cleavage of the Nb–O bond by H2O2 (O–O bond retained) in water for the NbO(OH)2-ONbO(OH)2 cluster model of Nb2O5, explicit solvation by 3 further H2O, 1 mol dm⁻³ etchant, mechanism in which the metal first coordinates the new ligand by LC-ωPBE-D3(BJ)/SMD//B3LYP-D4 (remark: this method missed its lab check; the change with temperature is unreliable; another path, with a much lower barrier, may be taken instead; rough, as its top isn't a saddle; the metal has fewer neighbors than in many solids, so may react far more easily than its film; the metal may hold too few waters; ωB97M-V's barriers on metals are below measured ones; forms with a further bridge, which can be much lower, were left out) → log10 of the per-bond transition state theory rate in s⁻¹ at 80 °C in 1 M etchant 7.4
splitting of Ti(OH)3-OTi(OH)3 (model cluster for TiO2) at its Ti–O bond by aqueous HF with two etchant molecules taking part, reactants plus 3 explicit H2O, preformed etchant complex conc. 1 M, incoming group attaches to the metal first by r²SCAN-D4/SMD//B3LYP-D4 (remark: this method missed its lab check; the change with temperature is unreliable; the metal has fewer neighbors than in many solids, so may react far more easily than its film; the metal may hold too few waters; ωB97M-V's barriers on metals are below measured ones; forms with a further bridge, which can be much lower, were left out) → log10 of the Eyring rate constant per bond (s⁻¹) at 80 °C and 1 M preassociated etchant 4.6
aqueous HF/H3O⁺ cleavage of the Ge–Ge bond in Ge(GeH3)3–GeH3, a cluster model for germanium, 3 explicit H2O added, c(etchant) = 1 mol/L, etchant parts already associated, dissociative by ωB97M-V/C-PCM//B3LYP-D4 (remark: this method missed its lab check; the change with temperature is unreliable; ωB97M-V's barriers for Ge and SiGe are far above those from measured etch rates) → log10 of the Eyring rate constant per bond (s⁻¹) at 80 °C and 1 M preassociated etchant -19.0
aqueous reaction Si(OH)F2-NHSiH3 + F⁻ + NH4⁺ (Si–N cleavage, silicon nitride cluster model), associative mechanism, 3 additional explicit waters, preformed etchant complex at 1 mol/L by r²SCAN-D4/SMD//B3LYP-D4 (remark: this method missed its lab check; the change with temperature is unreliable; ωB97M-V's Si-N barriers are far below those from measured etch rates) → log10 of the Eyring rate constant per bond (s⁻¹) at 80 °C and 1 M preassociated etchant 7.3
H3PO4 etching of the Sn-O bond of the Sn(OH)3-OGa(OH)2(H2O) cluster (model of an In, Ga, Zn or Sn oxide, e.g. IGZO or ITO) in water, explicit solvation by 3 further H2O, 1 mol dm⁻³ etchant, mechanism in which the metal first coordinates the new ligand by r²SCAN-D4/SMD//B3LYP-D4 (remark: this method missed its lab check; the change with temperature is unreliable; a lower path may exist; the metal has fewer neighbors than in many solids, so may react far more easily than its film; the metal may hold too few waters; ωB97M-V's barriers on metals are below measured ones; forms with a further bridge, which can be much lower, were left out) → log10 of the per-bond transition state theory rate in s⁻¹ at 160 °C in 1 M etchant 5.5
aqueous H2O2 oxidation, with HCl participating, of the Ge–Si bond in a cluster mimicking SiGe (GeH3-SiH3), 3 additional explicit water molecules, 1 M preassociated etchant, single-step oxidation by PBE0-D3(BJ)/SMD//B3LYP-D4 (remark: this method missed its lab check; the change with temperature is unreliable; another saddle is lower in this method; ωB97M-V's barriers for Ge and SiGe are far above those from measured etch rates) → log10 of the Eyring rate constant per bond (s⁻¹) at 80 °C and 1 M preassociated etchant -7.8
reaction of Si(OSiH3)(SiH3)2-H with water, assisted by H3PO4, in aqueous solution that breaks the Si-H bond (a cluster representing silicon's native oxide), 3 additional explicit water molecules, 1 M etchant, associative mechanism by LC-ωPBE-D3(BJ)/SMD//B3LYP-D4 (remark: this method missed its lab check; the change with temperature is unreliable) → log10 of the per-bond transition state theory rate in s⁻¹ at 80 °C in 1 M etchant -3.3, log10 of the per-bond transition state theory rate in s⁻¹ at 160 °C in 1 M etchant -2.3
the aqueous cleavage of the Si-O bond of Si(CH3)(OH)2-OSiH3 (a cluster model of a low-k organosilicate) by OH⁻, 1 further explicit water, etchant at 1 mol/L, associative path by ωB97M-V/C-PCM//B3LYP-D4 (remark: this method missed its lab check; the change with temperature is unreliable; with so few waters the barrier may be far off) → log10 of the per-bond transition state theory rate in s⁻¹ at 80 °C in 1 M etchant 5.8
aqueous-phase scission of the tungsten–oxygen bond in WO2(OH)-OWO2OH (a molecular model for WO3) by HF, explicit solvation by 2 further H2O, 1 mol dm⁻³ etchant, mechanism in which the metal first coordinates the new ligand by ωB97M-V/C-PCM//B3LYP-D4 (remark: this method missed its lab check; the change with temperature is unreliable; a lower path may exist; rough, as its top isn't a saddle; the metal has fewer neighbors than in many solids, so may react far more easily than its film; the metal may hold too few waters; ωB97M-V's barriers on metals are below measured ones; forms with a further bridge, which can be much lower, were left out) → log10 of the per-bond transition state theory rate in s⁻¹ at 80 °C in 1 M etchant 5.3
F⁻-assisted reaction Si(OSiH3)3-OH + H2O (aq, Si-O cleavage, SiO2 cluster model), 3 additional explicit water molecules, 1 M etchant, associative mechanism by PBE0-D3(BJ)/SMD//B3LYP-D4 (remark: this method missed its lab check; the change with temperature is unreliable) → log10 of the per-bond transition state theory rate in s⁻¹ at 80 °C in 1 M etchant 0.5
aqueous-phase scission of the silicon–oxygen bond in Si(OH)3-OSiH3 (a molecular model for SiO2) by H3PO4, 2 additional explicit water molecules, 1 M etchant, associative mechanism by r²SCAN-D4/SMD//B3LYP-D4 (remark: this method missed its lab check; the change with temperature is unreliable) → log10 of the per-bond transition state theory rate in s⁻¹ at 80 °C in 1 M etchant 2.4, log10 of the per-bond transition state theory rate in s⁻¹ at 160 °C in 1 M etchant 2.6
aqueous-phase scission of the aluminum–nitrogen bond in AlCl2(H2O)-NHAl(OH)2(H2O) (a molecular model for AlN) by H3PO4, explicit solvation by 3 further H2O, 1 mol dm⁻³ etchant, mechanism in which the metal first coordinates the new ligand by PBE0-D3(BJ)/SMD//B3LYP-D4 (remark: this method missed its lab check; the change with temperature is unreliable; the metal has fewer neighbors than in many solids, so may react far more easily than its film; the metal may hold too few waters; ωB97M-V's barriers on metals are below measured ones; forms with a further bridge, which can be much lower, were left out) → log10 of the per-bond transition state theory rate in s⁻¹ at 80 °C in 1 M etchant 4.6, log10 of the per-bond transition state theory rate in s⁻¹ at 160 °C in 1 M etchant 6.3